Compound & System & Theory & Remark & Result \\
\hline
copper substituted for aluminum at the coincidence interface of Al3Sc(111) and oxygen-terminated alpha-quartz SiO2(0001) & solute on an Al site 0.9 Å from the interface, one per 0.87 nm², 3:4 cell match, 30° rotation, SiO2 strain 1.7% and 1.7% & r2SCAN meta-GGA & not checked against measurements; an idealized interface, with no sites tried inside the SiO2; the partner has distorted; a lower structure may exist & ΔE_seg from a substitutional site in bulk Al3Sc (negative = attractive) -0.14 eV \\
P_Al substitutional defect at the Σ3 (112)[1-10] symmetric tilt GB in Al3Sc (L1_2) & on the Al site under the strongest compression, 1 solute/1.64 nm² & r2SCAN meta-GGA & not checked against measurements & ΔE_seg from a substitutional site in bulk Al3Sc (negative = attractive) -0.47 eV \\
Cl substituting for Al at the metastable form of the coincidence interface of Al3Sc(111) with N-terminated wurtzite AlN(000-1) & solute on an Al site 3.2 Å from the interface, one per 1.16 nm², 4:13 cell match, 13.9° rotation, AlN strain 3.2% and 3.2% & r2SCAN meta-GGA & not checked against measurements; an idealized interface, with no sites tried inside the AlN; the clean interface may be only metastable; the solute relaxes over 1 Å off that site & ΔE_seg from a substitutional site in bulk Al3Sc (negative = attractive) -2.21 eV \\
Si substituting for Al at the coincidence interface of Al3Sc(111) with N-terminated TiN(111) & 1 solute per 0.87 nm², 1:4 surface unit cell match, twist angle 0°, TiN strain -3.4% and -3.4% & r2SCAN meta-GGA & not checked against measurements; an idealized interface, with no sites tried inside the TiN & E_seg at the most stable segregation site, relative to a substitutional site in bulk Al3Sc (negative if bound) -0.18 eV \\
S substituting for Sc at the coincidence interface of Al3Sc(111) with N-terminated WC-type TaN(0001) & one solute atom per 0.87 nm², matched at 1:4 surface cells, rotated by 0°, TaN strained by -1.6% and -1.6% & RPBE & not checked against measurements; an idealized interface, with no sites tried inside the TaN & E_seg at the most stable segregation site, relative to a substitutional site in bulk Al3Sc (negative if bound) -0.83 eV \\
Cl_Sc substitutional defect at the Al3Sc(111)/Ru(0001) coincidence-lattice interface & replacing scandium 1.3 Å away from the interface, one solute atom every 0.87 nm², ruthenium strained 2.7% and 2.7% to fit a 3:13 ratio of surface cells at 16.1° rotation & r2SCAN meta-GGA & not checked against measurements; an idealized interface, with no sites tried inside the Ru; the solute relaxes over 1 Å off that site & ΔE_seg from a substitutional site in bulk Al3Sc (negative = attractive) -0.42 eV \\